Computed values

single W adatom on bare C54-TiSi2(001), unreacted on the surface / r2SCAN+rVV10 (remark: this method missed its lab check; rests on an intact structure that is metastable against reacting with the surface; the thin slab distorts; the surface is metastable, as it has a lower form) / binding energy against the free atom (positive if bound): 5.09 eV
lone Zn ad-atom on Mo(110), unreacted on the surface / RPBE (remark: the same calculation in r2SCAN+rVV10 missed its lab check) / binding energy against the free atom (positive if bound): 1.13 eV
isolated Ti adatom on clean m-HfO2(-111), unreacted on the surface / HSE06+D3(BJ)//r2SCAN+rVV10 (remark: the same calculation in r2SCAN+rVV10 missed its lab check; rests on an intact structure that is metastable against reacting with the surface) / binding energy against the free atom (positive if bound): 2.65 eV
a single Ti adatom on monolayer MoSe2, unreacted with the surface / DFT-PBEsol (remark: the same calculation in r2SCAN+rVV10 missed its lab check) / binding energy against the free atom (positive if bound): 2.50 eV
Zn monomer on bare ZrN(100), unreacted on the surface / r2SCAN+rVV10 (remark: this method missed its lab check) / binding energy against the free atom (positive if bound): 0.93 eV
adsorbed Re monomer on clean W2N(001) in the tetragonal β-Mo2N-type phase, adsorbate–surface reactions permitted / DFT-PBEsol (remark: the same calculation in r2SCAN+rVV10 missed its lab check; it reacts with the surface, and a lower structure may well be missing; the surface is metastable, as it has a lower form) / binding energy against the free atom (positive if bound): 7.80 eV
single Co adatom on α-cristobalite SiO2(101) with 4.9 single silanols per nm², unreacted on the surface / HSE06+D3(BJ)//r2SCAN+rVV10 (remark: the same calculation in r2SCAN+rVV10 missed its lab check) / binding energy against the free atom (positive if bound): 0.59 eV
a single Bi adatom on hydroxylated α-Al2O3(0001), with 15.3 bridging OH per nm², unreacted with the surface / DFT-PBEsol (remark: the same calculation in r2SCAN+rVV10 missed its lab check) / binding energy against the free atom (positive if bound): 0.45 eV
a single Zn adatom on monolayer MoS2, unreacted with the surface / DFT-PBEsol (remark: the same calculation in r2SCAN+rVV10 missed its lab check) / binding energy against the free atom (positive if bound): 0.16 eV
adsorbed Sb monomer on the p(2×2) buckled-dimer phase of clean Ge(100), unreacted on the surface / r2SCAN+rVV10 (remark: this method missed its lab check; may include a change of the surface itself; the intact adatom is only metastable) / binding energy against the free atom (positive if bound): 2.64 eV
single Ti adatom on NH-covered TiN(111) (θ_NH = 1 ML, occupying the next N layer's sites), adsorbate–surface reactions permitted / r2SCAN+rVV10 (remark: this method missed its lab check; it reacts with the surface, and a lower structure may well be missing; an idealized termination) / binding energy against the free atom (positive if bound): 5.84 eV
isolated Ru adatom on H-covered Si(111) (H bound 1:1 to the top-layer Si atoms), adsorbate–surface reactions permitted / rev-vdW-DF2 (remark: the same calculation in r2SCAN+rVV10 missed its lab check; an atom lies within the surface; it reacts with the surface, and a lower structure may well be missing) / binding energy against the free atom (positive if bound): 5.14 eV
atomic Fe on a single SnS2 sheet (1T polytype, isolated adatom), adsorbate–surface reactions permitted / r2SCAN+rVV10 (remark: this method missed its lab check; it reacts with the surface, and a lower structure may well be missing) / binding energy against the free atom (positive if bound): 3.70 eV
lone Sn ad-atom on Rh(111), unreacted on the surface / DFT-PBEsol (remark: the same calculation in r2SCAN+rVV10 missed its lab check; the program warned about an electronic state) / binding energy against the free atom (positive if bound): 5.02 eV
individual In adatom on a bare (100)-oriented cubic TaN substrate with structural distortion, unreacted on the surface / r2SCAN+rVV10 (remark: this method missed its lab check; the slab's magnetism may be an artefact; a soft, vacancy-free slab, unlike the real crystal) / binding energy against the free atom (positive if bound): 2.46 eV